DFT results

Q: What does one-shot HSE06 on r²SCAN+rVV10 orbitals and geometries give for a freestanding nanosheet of polar Pmn2_1-phase HfO2 with (101) faces and 6 cation layers ((hkl) on the 3.4 × 5.1 × 3.8 Å cell, H2O coverage of 2 per 26 Å² in-plane cell on each side, faces designated by the polarization before relaxation) (remark: not checked against measurements; the film left that phase as it relaxed, and what it became depends on the search; sensitive to the arrangement of H; the k-mesh can miss a band edge)?
A: The ionisation energy (polarization's positive face) is 7.96 eV, the ionisation energy (polarization's negative face) is 7.86 eV, the electron affinity (polarization's positive face) is 1.69 eV, the electron affinity (polarization's negative face) is 1.60 eV and the theoretical band gap (counting any surface states) is 6.26 eV.

Task: estimate the r²SCAN+rVV10 result for a free-standing (010) film of 6 cation layers cut from antipolar orthorhombic (Pbca) Hf0.5Zr0.5O2 (indexed on a 10.0 × 5.2 × 5.1 Å cell, Hf and Zr in alternate planes, with 2 HF taken up on each face per 51 Å² cell) (remark: the same calculation in HSE06 missed its lab check; sensitive to the arrangement of H; the k-mesh can miss a band edge).
Answer: ionisation energy (from the bulk band edge, face with the higher vacuum level) 7.83 eV and ionisation energy (from the bulk band edge, face with the lower vacuum level) 7.76 eV

Task: estimate the r²SCAN+rVV10 result for a vacuum-separated ZrO2 (001) slab containing 2 cation planes and constructed from the non-centrosymmetric orthorhombic structure (space group Pca2_1) (polarization along c, H2O adsorbed on both sides, 2 per side per 27 Å² surface cell) (remark: not checked against measurements; it may have no barrier to the lower form; sensitive to the arrangement of H; only metastable; the k-mesh can miss a band edge).
Answer: ionisation energy (polarization's positive face) 5.60 eV, ionisation energy (polarization's negative face) 5.86 eV, electron affinity (polarization's positive face) 1.16 eV, electron affinity (polarization's negative face) 1.42 eV and theoretical band gap (counting any surface states) 4.44 eV